DFT results

Crystal; Space group; Functional; Result
YMoB₄ (yttrium molybdenum boride); Pbam, No. 55; HSE; energy of formation -0.69 eV per atom
Sr₂PaP₃ (strontium protactinium phosphide); Immm, No. 71; r2SCAN+rVV10; energy above competing phases 49 meV/atom